Calculated properties

Task: estimate the r2SCAN meta-GGA result for cubic TaBiBa<sub>2</sub>O<sub>6</sub> (Fm-3m, no. 225) (under 10 GPa pressure).
Answer: electron effective mass m* 0.91 m_e

Q: What does MS-B86bl give for C<sub>6</sub>H<sub>4</sub>Br<sub>2</sub>O<sub>2</sub>Se (Pc, no. 7) (under 1 GPa pressure) (remark: doubtful)?
A: The directional harmonic mean hole mass ⟨1/m<sub>h</sub>*⟩⁻¹ is 4.458 m_e.

Q: What does BLYP give for InTa<sub>7</sub> (Cmmm, no. 65) (under 3 GPa pressure)?
A: The density of states within about 0.2 eV of the Fermi energy is 0.782 states/eV per atom.

As measured, unstrained FeCoMnNi (fcc, Fm-3m) has a saturation moment per atom of 0.19 μB (as-cast, not at 0 K).
Task: estimate the DFT-LDA result for FeCoMnNi (P2/m) (on the lattice of FeCoPtNi).
Answer: net spin moment 1.5 Bohr magnetons per atom

Task: estimate the HSE06+BSE result for Zn<sub>2</sub>Mg<sub>2</sub>SSe<sub>2</sub>Te (Amm2, no. 38).
Answer: median optical transition energy 5.222 eV

Q: What does MS-B86bl give for MnInMgCl<sub>6</sub> (P312, no. 149)?
A: The density of states within about 0.2 eV of the Fermi energy is 0.126 states/eV per atom, the spin polarization P close to the Fermi level is -43.17 % and the largest local spin magnetic moment μ<sub>spin</sub> is 4.444 Bohr magnetons.

Q: What does PET-MAD-S 1.6 (machine-learned potential) give for fcc tantalum metal (remark: doubtful: the cell is unstable against strain in DFT)?
A: The elastic constant C<sub>11</sub> is 80.80 GPa, the elastic constant C<sub>12</sub> is 203.8 GPa and the elastic constant C<sub>44</sub> is 44.62 GPa.

Task: estimate the SevenNet-0 (machine-learned potential) result for FeBaSbO<sub>6</sub> (P312, no. 149).
Answer: Hill shear modulus 21.14 GPa, polycrystalline Young's modulus (Hill) 57.36 GPa, elastic constant C<sub>11</sub> 122.9 GPa, elastic constant C<sub>12</sub> 77.15 GPa, elastic constant C<sub>13</sub> 46.13 GPa and elastic constant C<sub>33</sub> 66.84 GPa

Q: What does r2SCAN meta-GGA give for LaB2C (R-3m)?
A: The formation energy is -0.6 eV/atom.

Q: What does r²SCAN+rVV10 give for Sn<sub>2</sub>PtSrGe (I4mm, no. 107)?
A: The formation energy is -0.7 eV/atom.

Q: What does r2SCAN meta-GGA give for Co<sub>2</sub>ZrMg (Fm-3m, no. 225) (+3% (110) biaxial strain)?
A: The density of states within about 0.2 eV of the Fermi energy is 0.334 states/eV per atom, the mean carrier speed at the Fermi energy is 3.157 10⁵ m/s and the avg. in-plane stress (+ = tension) is 7.191 GPa.

Q: What does r2SCAN meta-GGA give for NiCo<sub>5</sub>Fe<sub>2</sub> (I4/mmm, no. 139)?
A: The bulk modulus K is 204 GPa.

Q: What does r2SCAN meta-GGA give for PtSrS<sub>2</sub>O (Cmcm, no. 63)?
A: The directional harmonic mean hole mass ⟨1/m<sub>h</sub>*⟩⁻¹ is 2.015 m_e.

Task: estimate the DFT-LDA result for PtRhMnMg (F-43m, no. 216).
Answer: formation energy -0.3 eV/atom

Q: What does TASK give for Ag2Cr2SnS6 (C2/m) (C2/m order with 67% unlike pairs)?
A: The largest local spin magnetic moment μ<sub>spin</sub> is 3.308 Bohr magnetons.

Task: estimate the HSE06 hybrid DFT result for NiFeF<sub>6</sub> (R-3, no. 148) (under 8 GPa pressure).
Answer: net spin moment 0.8 Bohr magnetons per atom

Q: What does TASK give for MnUBa<sub>2</sub>S<sub>6</sub> (Fm-3m, no. 225)?
A: The largest local spin magnetic moment μ<sub>spin</sub> is 4.198 Bohr magnetons.

Task: estimate the r2SCAN meta-GGA result for W<sub>5</sub>Nb<sub>4</sub> (I4/mmm, no. 139) (uniaxially strained by +1.2% along [110]).
Answer: density of states within about 0.2 eV of the Fermi energy 0.573 states/eV per atom, strain energy 1.398 meV per atom and σ (uniaxial, tension positive) 2.331 GPa

Q: What does EAM (force field) give for Ti5Co4Cu (P4/mmm)?
A: The volume is 14 Å^3/atom.

Measurements on unstrained ZrCu (amorphous) find a density of 7.404 g/cm³. Measurements on unstrained ZrCu (CsCl type, Pm-3m) find a = 3.262 Å.
Q: What does DFT (PBEsol) give for CsCl-type ZrCu (uniaxially strained by +1.5% along [111])?
A: The cell parameter a is 3.232 Å, the mass per unit volume is 7.614 g cm⁻³, the average nearest-neighbour interatomic distance is 2.786 Å, the shortest Cu–neighbor distance in the first coordination shell is 2.786 Å, the maximum first-shell bond length around copper is 2.836 Å and the avg. transverse strain ε<sub>T</sub> is -0.510 %.

Q: What does MACE-MPA-0 (machine-learned potential) give for ordered Ga<sub>0.5</sub>Al<sub>0.5</sub>N (Cm, no. 8) (+0.75% (100) biaxial strain)?
A: The strain energy is 1.584 meV per atom and the avg. in-plane stress (+ = tension) is 2.991 GPa.

Task: estimate the PET-OMat-S (machine-learned potential) result for Ga<sub>2</sub>Rh<sub>2</sub>Sr (Fddd, no. 70).
Answer: formation energy -0.7 eV/atom

Task: estimate the r2SCAN meta-GGA result for CuPt<sub>6</sub>Cr (P4/mmm, no. 123) (P4/mmm-ordered, unlike-pair fraction 67%) (remark: doubtful).
Answer: net spin moment 0.4 Bohr magnetons per atom

Q: What does PET-OMat-S (machine-learned potential) give for LaScPtCoZn4 (Amm2)?
A: The bulk modulus K is 82 GPa.

Task: estimate the r2SCAN meta-GGA result for CaLi<sub>2</sub>PH (Cmcm, no. 63).
Answer: theoretical band-gap energy 1.6 eV

Q: What does r2SCAN meta-GGA give for Ga5Al3As8 (R3m) (-1% uniaxial strain along [11-20])?
A: The volume is 23 Å^3/atom.

Q: What does SevenNet-l3i5 (machine-learned potential) give for Ba<sub>2</sub>PBr (R-3m, no. 166)?
A: The volume is 38 Å^3/atom.

Q: What does DFT-LDA give for NbAlPb<sub>2</sub>O<sub>6</sub> (Fm-3m, no. 225)?
A: The directional harmonic mean hole mass ⟨1/m<sub>h</sub>*⟩⁻¹ is 0.433 m_e.

Q: What does r2SCAN meta-GGA give for HfCo6Ge6 (P6/mmm) (-1.6% biaxial strain in the (10-10) plane)?
A: The volume is 13 Å^3/atom.

Q: What does SevenNet-l3i5 (machine-learned potential) give for Y<sub>2</sub>C<sub>3</sub>N<sub>6</sub> (C2/m, no. 12) (ε = +2% along [010], all other strain components zero)?
A: The strain energy is 1.862 meV per atom and the σ (uniaxial, tension positive) is 2.228 GPa.

Q: What does PBEsol+SOC give for In<sub>2</sub>Pd<sub>2</sub>AgAu (P3m1, no. 156)?
A: The density of states within about 0.2 eV of the Fermi energy is 0.398 states/eV per atom.

Task: estimate the DFT (PBEsol) result for SnZnCl<sub>6</sub> (P3, no. 143).
Answer: electron effective mass m* 0.68 m_e